DFT results

| Formula | Symmetry | Case | Functional | Result |
|---|---|---|---|---|
| Zn3NaRbO4 | Cm, #8 | - | EV93 | mean electron effective mass 0.30 electron masses |
| Pb5Ir2 | C2/c, #15 | - | DFT (PBEsol) | bulk modulus 86 GPa |
| ordered Sc4.5Al1.5N | P-3m1, #164 | at 8 GPa | revTPSS | theoretical band gap 0.00 eV |
| Ti3Cu4 | I4/mmm | -0.8% uniaxial strain along [001] | DFT (r2SCAN) | net magnetic moment 0.07 μB per atom |